Calculated properties

CsCl-type NiAl(110) / C11b MoSi2(110) junction, written bottom/top, 8:5 surface unit cells matched, mismatch strain up to 1.7%, each crystal twisted by 24° from the previous one (close-packed rows) by r²SCAN (remark: an idealized interface) -> net Bader charge per area of the lower NiAl 1.3 e/nm², net Bader charge per area of the upper MoSi2 -1.3 e/nm²
zinc-blende AlAs [F-43m], O on As's site, charge -1, O relaxed off the site, no free-carrier scattering, 1e20 defects/cm³ by r²SCAN + T-matrix and Boltzmann transport (remark: this method missed its lab check on dopants that give free carriers) -> mean phonon-defect scattering rate from the mass change alone (0.5 THz) 0.0094 ns⁻¹, mean phonon-defect scattering rate from the mass change alone (1 THz) 0.15 ns⁻¹, mean phonon-defect scattering rate from the mass change alone (1.5 THz) 0.80 ns⁻¹, mean phonon-defect scattering rate from the mass change alone (2 THz) 2.7 ns⁻¹, mean phonon-defect scattering rate from the mass change alone (3 THz) 19 ns⁻¹, mean phonon-defect scattering rate from the mass change alone (4 THz) 59 ns⁻¹
SiH4 on trimethylsilylated α-cristobalite SiO2(101) (2.4 OSiMe3 and 2.4 OH per nm²), molecular adsorbate, areal density 0.61 nm⁻² by r²SCAN+rVV10 (remark: one of several forms of this termination) -> shortest nonbonded distance from adsorbate H to surface H 2.15 Å, largest change in Si-H bond length on adsorption 0.004 Å
gaseous Ga(CH2tBu)Cl2, name: dichloro(neopentyl)gallium by ωB97X-D3(BJ) -> Hirshfeld charge on the Ga atom 0.50 e, Hirshfeld charge on the neopentyl ligand -0.05 e, Hirshfeld charge on each Cl atom -0.22 e